Computed values

Q: What does WC give for Na2TaNbO6 (space group R3) (remark: doubtful)?
A: The harmonic mean of the directional hole effective masses is 4.275 mₑ.

Task: estimate the PBEsol result for GaAlS3 (space group Cm) (remark: doubtful).
Answer: harmonic mean of the directional hole effective masses 1.022 mₑ